Simulation summary

bare, unpassivated (001) surface of the monoclinic polymorph of HfO2, surface Hf atom (bonded to 4 O, and to 2 F of the adsorbate; 0.8 Å below the adsorbate-free surface's top heavy atom) beside intact adsorbed SiF4, coverage 0.95 per nm²; PBEsol ΔSCF on r2SCAN+rVV10 geometries (remark: its lab check passed, but had no case like this; the surface is metastable, as it has a lower form; at best metastable, as a reacted form is lower; a bond of the surface opens; less sure for a transition metal in a compound); XPS chemical shift of Hf 4f7/2 from the substrate component 0.44 eV